formula  symmetry  functional  result  experiment
GdIr2Be2  I4/mmm  r2SCAN  density 12.30 g/cm^3; energy relative to competing phases 118 meV atom⁻¹; energy of cohesion 5.76 eV per atom; density of states at the Fermi energy 0.33 per eV per atom  -
BiTe2  C2/m  r2SCAN+rVV10  density 7.35 g/cm^3; energy of cohesion 2.68 eV per atom; density of states at the Fermi energy 0.134 per eV per atom  -
Fe3Sb  I4/mmm  r2SCAN  density 8.58 g/cm^3; energy of cohesion 4.00 eV per atom; density of states at the Fermi energy 0.469 per eV per atom  -
Al2NiYb  Cmcm  r2SCAN  density 6.75 g/cm^3; energy relative to competing phases -29 meV atom⁻¹; energy of cohesion 4.05 eV per atom; density of states at the Fermi energy 1.26 per eV per atom  -
Al2Mn3Ge3O12 garnet  -  r2SCAN+U  density 4.96 g/cm^3; energy relative to competing phases -13 meV atom⁻¹  density 4.984 g/cm³ (garnet, X-ray density)
ThCs3Cl7  R-3m  r2SCAN+rVV10  density 3.43 g/cm^3; energy relative to competing phases 78 meV atom⁻¹; energy of cohesion 4.06 eV per atom  -
TiCrNaO4  P1  r2SCAN+U  density 3.66 g/cm^3  -
Gd5O10Se2Br3  C2/m  r2SCAN  density 6.44 g/cm^3; energy relative to competing phases -2 meV atom⁻¹; energy of cohesion 5.57 eV per atom  -
Mn3GaN (manganese gallium nitride)  Pm-3m  r2SCAN  density 6.51 g/cm^3; energy relative to competing phases -17 meV atom⁻¹; energy of cohesion 3.87 eV per atom; density of states at the Fermi energy 0.53 per eV per atom  -
Co2CuF6  C2/m  r2SCAN+U  density 4.79 g/cm^3; energy relative to competing phases 50 meV atom⁻¹  -
Ca2B3H12Cl  C2221  r2SCAN  density 1.40 g/cm^3; energy relative to competing phases 17 meV atom⁻¹; energy of cohesion 3.47 eV per atom  -
K2O (potassium monoxide)  P42/mnm  PBE  density 1.95 g/cm^3; energy relative to competing phases 29 meV atom⁻¹; energy of cohesion 2.60 eV per atom  K2O (Fm-3m): cohesive energy 2.72 eV per atom (heats of formation); K2O (phase not stated): density 2.32 g/cm³ (293 K, cubic)
Be2Ni  I4/mmm  r2SCAN  density 5.01 g/cm^3; energy relative to competing phases 33 meV atom⁻¹; energy of cohesion 4.40 eV per atom; density of states at the Fermi energy 0.29 per eV per atom  -
W2Tb3B10  P6/mmm  PBE  density 10.02 g/cm^3; energy relative to competing phases 111 meV atom⁻¹; density of states at the Fermi energy 0.22 per eV per atom  -
Ga2IrLu  Cmcm  r2SCAN  density 11.99 g/cm^3; energy relative to competing phases 8 meV atom⁻¹; energy of cohesion 5.09 eV per atom; density of states at the Fermi energy 0.52 per eV per atom  -
Ir2CsO6  Fd-3m  PBE  density 7.63 g/cm^3; energy relative to competing phases -123 meV atom⁻¹; energy of cohesion 4.74 eV per atom; density of states at the Fermi energy 0.80 per eV per atom  -